Computed values

SCAN run on LaYMn₂Os₂P₄ (#21) finished: density of states within about 0.2 eV of the Fermi level = 0.521 states/eV per atom